Computed values

Within BEEF-vdW, OsLiF6 (space group R-3) is found to have a maximum site-projected spin moment of 2.222 μB.
TiV2S4Se2 (space group P3m1) (on the lattice of V2CrS4Se2) was studied in LDA, where its D(E) averaged from about 0.2 eV below to about 0.2 eV above EF equals 0.711 states/eV per atom, its electron spin polarization in an energy window around EF equals -17.89 % and its maximum site-projected spin moment equals 0.606 μB.
Within DD-PBE0, SiC2N4 (space group Pn-3m) is found to have a median optical transition energy E_med of 9.794 eV.
PdPt5S12 (space group C2/m) (+1.6% uniaxial strain along [100]) was studied in PET-MAD-S 1.6+D3(BJ) (machine-learned potential), where its volume equals 18.9 Å³/atom.
CuC2N3 (space group Pnma) was studied in LC-ωPBE, where its calculated VBM–CBM gap equals 9.30 eV.
Within PET-OMat-S+D3(BJ) (machine-learned potential), Ag3CuIn4Te8 (space group P-4) is found to have a volume of 32.5 Å³/atom.
A-type Y2O3 (space group P-3m1) (-3% uniaxial strain along [11-20]) was studied in HSE06, where its mean ε_trans equals 1.583 %.
SrPdSn2 (space group Cmcm) was studied in OFR2, where its ΔHf equals -0.70 eV per atom.
Within PBEsol+DMFT, Ru2MnMg (space group R-3m) (+3% biaxial strain in the (0001) plane) is found to have a highest long-lived on-site d-electron moment in the paramagnetic (PM) phase of 2.862 μB and a max. instantaneous d moment of 3.213 μB.
Within MACE-MPA-0 (machine-learned potential), RhThP (space group F-43m) is found to have a volume of 21.4 Å³/atom.
Within B3PW91, PbSnSb2O8 (space group C2/m) is found to have a calculated lowest direct bandgap of 3.409 eV.
Within PBE0, Mg3S2Te (space group P-3m1) (-2% uniaxial strain along [11-20]) is found to have a calculated lowest direct bandgap of 2.330 eV.